{"compound": "B₄C", "space_group": "Cm", "system": "Br-on-C substitution (Br_C), site 2a, first coordination shell 4 × B, average site–B distance 1.56 Å", "method": "r2SCAN", "remark": "this charge state isn't settled", "nearest-neighbour Br–B distance, charge state -2 [angstrom]": 1.95, "Br dopant offset from the lattice site at q = -2 [angstrom]": 0.41, "nearest-neighbour Br–B distance, charge state -3 [angstrom]": 1.95, "Br dopant offset from the lattice site at q = -3 [angstrom]": 0.41}